Within r²SCAN, BaAg3F6(021) surface (Cmmm, no. 65) is found to have a surface energy γ of 0.22 J/m2.
Within PBEsol, Sc16Cu32Ga15As (Im-3m) is found to have a bulk modulus B of 121 GPa.
Within r²SCAN+rVV10, CoAsS (Pca21) is found to have a bulk modulus B of 149 GPa.
Within r²SCAN, a dilute Au solute in Sc2Zr3N4 (P-3m1) is found to have an enthalpy of solution of Au substituting for N of 2.97 eV, a solution energy of Au on the N site at saturation of 4.44 eV and a ΔV per Au-for-N substitution of 18.7 Å3.